{"formula": "Bi5As4Te", "sg": "Immm", "case": "at 3 GPa", "xc": "GGA-PBEsol", "volume per atom [Å3/atom]": 26}
{"formula": "orthorhombic Mn-Co-Au compound Mn2Co3Au3", "sg": "Pmmm, #47", "xc": "LDA", "remark": "doubtful: it includes the strain energy of another functional's geometry", "enthalpy of formation [eV atom⁻¹]": 0.2}